Calculated properties

crystal	symmetry	method	K_0 [GPa]
Ag2ZnMnO4	P2/m	r²SCAN+U	147
monoclinic Sr2AlGeAs	#11	r²SCAN+rVV10	37
triclinic HgC12N6H8Cl2	#2	r²SCAN+rVV10	14
CaCu4Zn	F-43m	r2SCAN meta-GGA	96
cubic Rb3HTe	#221	r²SCAN+rVV10	16
tetragonal Hf2TaPd	#123	r2SCAN meta-GGA	154
tetragonal MnNi6As	#123	r2SCAN meta-GGA	191
tetragonal TaNb14Ge	#123	r2SCAN meta-GGA	174
monoclinic Y2IrGe2	#12	r2SCAN meta-GGA	106
CoRhSe4	P2/m	r²SCAN+rVV10	68
tetragonal La2Au3ZnSi4	#115	r2SCAN meta-GGA	110
tetragonal VO(PO4)	#85	r²SCAN+rVV10	50
rhombohedral Ca2Pd3Ge	#166	r2SCAN meta-GGA	100
Nd3MnAlS7	P63	r2SCAN meta-GGA	62
trigonal CoTa2O6	#150	r²SCAN+U	223
orthorhombic Cu6InAl6	#71	r2SCAN meta-GGA	114